DFT results

- ordered Hg₀.₄Zn₀.₆Se (Imm2): ensemble Monte Carlo (on r2SCAN's valleys corrected by HSE06) (v_peak − vd(2E_peak))/v_peak for electrons 32 %, electron peak velocity v_peak 1.78 10⁷ cm/s, field strength at which the electron drift velocity rises to 90% of its maximum 13 kV/cm, Monte Carlo electron mobility along the field 1300 cm² V⁻¹ s⁻¹, field E_peak of maximum electron drift velocity 18 kV/cm, transient electron drift velocity averaged over the initial 50 nm at 100 kV/cm 4.26 10⁷ cm/s